First-principles data

In2Ca (P6_3/mmc) was studied in DFT-r2SCAN, where its volume equals 27.0 Å³ per atom.
Within DFT-r2SCAN, ZrCaGe2O7 (C2) is found to have a magnetic moment per atom of 0.00 μB/atom.
CsCl-type InPd was studied in DFT-r2SCAN, where its bulk modulus K equals 134 GPa.
Sn3Au3K (Pmmn) was studied in DFT-r2SCAN, where its ωp,mid/ωp,max (principal values) equals 0.89, its planar-surface αs equals 35 %, its light transmittance τv of a layer of thickness 10 nm under daylight illumination equals 21 %, its LSPR quality factor −ε′/ε″ (λ = 633 nm) equals 0.44, its reflectance R at λ = 633 nm equals 65 % and its reflectance difference between polarizations at 633 nm equals 12 points.
the A15 SnTa3 (100) surface was studied in DFT-r2SCAN, where its surface energy per unit area equals 2.26 J/m^2.
Within Boltzmann equation in r²SCAN+rVV10, Ga2Mg2TeS4 (P-3m1) is found to have a wave-like tunneling fraction of the lattice thermal conductivity at 300 K from the Boltzmann transport equation with r2SCAN of 2.41 % and a mode-averaged phonon linewidth normalized by frequency at 300 K in r2SCAN with van der Waals corrections of 2.0 %.
Nb3MnS6 (P6_322) was studied in DFT-r2SCAN, where its photon-energy span of the optically clear window above the lowest-lying plasmon mode equals 0.75 eV, its width of the spectral range with hyperbolic behavior equals 0.13 eV, its chroma C* equals 1, its L* value equals 68, its redness (a*) equals 0.00 and its b* equals -1.
Within DFT-r2SCAN, the YbCa2O3 (10-12) surface (P-3m1) is found to have a surface energy per unit area of 0.74 J/m^2.